## rhombohedral BaHfO6Sc2 in R3, no. 146
SevenNet-0 (machine-learned potential) results
E_form: -3.40 eV/atom

## orthorhombic Ni5Sb in Cmmm, no. 65
r2SCAN-L results
remark: doubtful: it includes the strain energy of another functional's geometry
E_form: -0.03 eV/atom